DFT results

Crystal  Symmetry  System  Theory  Remark  Result  experiment
free-standing rs-GaN(100) (bulk space group Fm-3m, thickness of 8 cation layers)  -  (2×2) surface cell of 36 Å², 3 H₂O adsorbed per side  PBEsol on r2SCAN+rVV10 geometries  the same calculation in r2SCAN+rVV10 missed its lab check; it may have no barrier to the lower form; only metastable  specific surface energy (mean of both faces, relative to the crystal and free H2O at 0 K) -1.13 J/m²; ΔE_ads per H₂O vs. the bare slab (exothermic if negative) -1.613 eV  -
Co  Fm-3m  (132) surface, unreconstructed, vicinal to (111)  PBEsol  not checked against measurements  specific surface energy 2.95 J/m²  Co (Fm-3m): mean surface energy = 2.282 J/m² (high temperature, near melting point)